Simulation summary

Na4AgTeO6 in C2/m; r²SCAN; formation energy from the elements: -1.46 eV/atom